Computed values

TlBi2Cl7 [#2], neutral chlorine vacancy defect (site 2 of 7), 40 atoms per supercell / PBEsol / average nearest-neighbor outward relaxation at the defect site: 0.035 Å / largest displacement of a host atom: 0.331 Å
SrIr6SiAs3 [P-6m2], neutral Ir-on-As antisite, 33-atom cell / r2SCAN / average nearest-neighbor outward relaxation at the defect site: 0.059 Å / largest displacement of a host atom: 0.093 Å
Fe7Rh [#229], neutral rhodium vacancy defect, 32 atoms per supercell / r2SCAN / average nearest-neighbor outward relaxation at the defect site: -0.157 Å / largest displacement of a host atom: 0.157 Å
AgAu3Cu2Sn2 [#6], neutral copper vacancy defect (next to 1 Ag, 3 Au, 2 Cu and 4 Sn), 32 atoms per supercell / PBEsol / average nearest-neighbor outward relaxation at the defect site: -0.063 Å / largest displacement of a host atom: 0.757 Å
MgYSc4Se8 [R3m], neutral Mg-on-Se antisite (next to 1 Mg and 3 Sc), 28-atom cell / r2SCAN / average nearest-neighbor outward relaxation at the defect site: 0.564 Å / largest displacement of a host atom: 2.105 Å
Mg2MnAu9 [#123], neutral gold vacancy defect (site 2 of 4), 24 atoms per supercell / r2SCAN / average nearest-neighbor outward relaxation at the defect site: -0.043 Å / largest displacement of a host atom: 0.080 Å
MgPt6Al [#123], neutral aluminum vacancy defect, 32 atoms per supercell / r2SCAN / average nearest-neighbor outward relaxation at the defect site: -0.011 Å / largest displacement of a host atom: 0.018 Å
Fe9Co2Pt [#123], neutral iron vacancy defect (next to 4 Co and 10 Fe), 24 atoms per supercell / r2SCAN (remark: doubtful: the result may have an error that comes from the set-up or the analysis) / average nearest-neighbor outward relaxation at the defect site: -0.024 Å